DFT results

Task: estimate the DFT-HSE06 result for Ba₃Lu₂Y₂O₉ (space group R3).
Answer: computed least direct gap 4.93 eV